Computed values

Calculations on infinite-layer GdNiO2 with PBEsol+DMFT yield a largest screened d-shell local moment in the paramagnetic phase of 0.727 Bohr magnetons, a largest equal-time local magnetic moment of any d shell of 1.077 Bohr magnetons and a quasiparticle mass enhancement factor m*/mb of 9.066.
Calculations on Cr5Ir in P4/mmm (-3% biaxial strain in the (100) plane) with r²SCAN (remark: doubtful) yield a volume per atom of 13 Å³ per atom.
Calculations on AlCTiW in P-6m2, hexagonal (under uniaxial strain of +1% in the [1-100] direction) with r²SCAN yield a cell parameter a of 3.031 angstrom, a c-axis lattice parameter of 13.60 angstrom, a ρ_calc of 8.361 g/cm³, a nearest-neighbor distance averaged over all atoms of 2.280 angstrom, a shortest W nearest-neighbour distance of 2.126 angstrom and a maximum first-shell bond length around tungsten of 2.133 angstrom.
Calculations on Ba2Cu2O2S2Zn in I4/mmm, tetragonal with HSE06 yield a calculated bandgap of 2.0 eV.
Calculations on N3Nb2V in Cm, monoclinic (+2.4% strain along [100], no Poisson relaxation) with MACE-MPA-0 (machine-learned potential) yield an E_strain of 7.767 meV/atom and a uniaxial stress (tension positive) of 9.931 GPa.
Calculations on Ta3NiGe2Si2 in Pmm2 with WC yield an average DOS within approximately ±0.2 eV of the Fermi level of 0.378 states/eV per atom.
Calculations on Fe5Sn in P-3m1, trigonal with v2-sregTM yield an average DOS within approximately ±0.2 eV of the Fermi level of 0.682 states/eV per atom, an electron spin polarization in an energy window around EF of -27.00 % and a maximum site-projected spin moment of 2.478 Bohr magnetons.
Calculations on CoHfOsZr in F-43m, cubic with GGA-PBEsol yield a volume per atom of 16 Å³ per atom.
Calculations on Cu2HgSSnTe3 in Cm, monoclinic (under uniaxial strain of +2% in the [010] direction) with r²SCAN yield a cell parameter a of 8.604 angstrom, a b of 8.804 angstrom, a c-axis lattice parameter of 7.289 angstrom, a ρ_calc of 6.370 g/cm³, a nearest-neighbor distance averaged over all atoms of 2.486 angstrom and a shortest Hg nearest-neighbour distance of 2.685 angstrom.
Calculations on GeO8Sn3 in Immm, orthorhombic with B3PW91 yield a calculated bandgap of 3.1 eV.
With GGA-PBEsol, we obtain for orthorhombic antiperovskite OSiSr3 (+0.75% [100]/[010] shear strain) an E_strain of 0.163 meV/atom and a shear stress of 0.280 GPa.
Calculations on Ba2FeIrO6 in P-3m1 with PBE+U yield a volume per atom of 14 Å³ per atom.
With r²SCAN, we obtain for Mo2NbW in Fm-3m, cubic (at the lattice parameters of NbWCr2) a nearest-neighbor distance averaged over all atoms of 2.637 angstrom and a Mo-site bond length averaged over the 8 nearest neighbours of 2.637 angstrom.
With HSE03, we obtain for O4TiZn2 in I4/mmm, tetragonal a calculated minimum direct band gap of 2.166 eV. Measurements on O4TiZn2 (cubic inverse spinel, Fd-3m) find an optical gap of 3.56 eV (direct Tauc plot, phase assigned within multiphase powder, diffuse reflectance Tauc plot).
Calculations on 1T-VTe2 in P-3m1 (+1% uniaxial strain along [0001], other dimensions held) with TM yield an average DOS within approximately ±0.2 eV of the Fermi level of 0.754 states/eV per atom, an average electron speed at the Fermi level of 2.259 10⁵ m/s, an electron spin polarization in an energy window around EF of 53.11 % and a maximum site-projected spin moment of 1.199 Bohr magnetons.
Calculations on GePbPd5 in P4/mmm, tetragonal with HSE06 yield an elastic modulus C33 of 213.9 GPa, an elastic modulus C44 of 62.56 GPa, a νH of 0.337, a polycrystalline longitudinal sound velocity of 4.363 km/s, a polycrystalline shear wave velocity of 2.162 km/s and a Debye temperature from elastic constants of 283.7 K.
With r²SCAN, we obtain for Xe in Im-3m, cubic (2 GPa) a calculated minimum direct band gap of 7.070 eV. Experimentally, Xe (solid, Fm-3m) at ambient pressure has a band gap of 9.28 eV (exciton absorption spectrum).
Calculations on Al2CoFeMn2Pt2 in P-4m2, tetragonal with GGA-PBEsol yield an average DOS within approximately ±0.2 eV of the Fermi level of 0.408 states/eV per atom, an electron spin polarization in an energy window around EF of 90.44 %, a GH of 76.50 GPa, a Hill Young's modulus EH of 204.5 GPa, an elastic modulus C11 of 348.8 GPa and an elastic modulus C12 of 89.12 GPa.
With SevenNet-l3i5 (machine-learned potential), we obtain for Ba2Bi2O5 in P21/c, monoclinic (4.5 GPa) a volume per atom of 18 Å³ per atom.
Calculations on Cu2S2SnTe in Imm2, orthorhombic with WC yield a wavenumber of the lowest-lying optical phonon at the Brillouin zone centre (negative if imaginary) of 49.75 cm^-1.
Calculations on AsBaO6Sb in P-31m, trigonal with MACE-MPA-0 (machine-learned potential) yield an elastic modulus C44 of 34.99 GPa, a νH of 0.284, a polycrystalline longitudinal sound velocity of 5.397 km/s, a polycrystalline shear wave velocity of 2.965 km/s and a Debye temperature from elastic constants of 396.0 K.
With MACE-MPA-0 (machine-learned potential), we obtain for LaSm5IrSe2 in Amm2 a wavenumber of the lowest-lying optical phonon at the Brillouin zone centre (negative if imaginary) of 24.06 cm^-1.
Calculations on a 2D form of Se2SnZn (biaxial strain ε∥ = +3.6%) with LDA (remark: doubtful) yield a CBM depth below vacuum of 5.0 eV.
Calculations on Cu3Pt2Rh2 in C2/m, monoclinic with GGA-PBEsol yield a bulk modulus B of 228 GPa.